DFT results

Ru(0001) with a quarter monolayer of atomic oxygen adsorbed at hcp hollows in a (2×2) arrangement, surface Ru atom (bonded to O and 9 Ru, and to O of the adsorbate; 1.1 Å below the adsorbate-free surface's top heavy atom; one of 4 alike) beside reacted O2 (split into 2 × O (on Ru)), θ = 0.99 nm⁻²
functional: RPBE ΔSCF on r2SCAN+rVV10 geometries
remark: other products may be lower
Ru 3d5/2 core-level binding energy relative to EF (calibrated against one experimental peak): 280.32 eV
XPS chemical shift of Ru 3d5/2 from the substrate component: 0.32 eV

clean RuAl(110) surface, surface Ru atom (bonded to 6 Al and 4 Ru, and to Si and Cl of the adsorbate; 0.2 Å above the adsorbate-free surface's top heavy atom; one of 2 alike) beside reacted SiMeCl3 (split into CH3Si (on Al and Ru) and 3 × Cl (on Al and Ru)), θ = 1.00 nm⁻²
functional: PBEsol ΔSCF on r2SCAN+rVV10 geometries
remark: its lab check passed, but had no case like this; its calibration, in a metal, may not carry over; other products may be lower
Ru 3d5/2 core-level binding energy relative to EF (calibrated against one experimental peak): 279.10 eV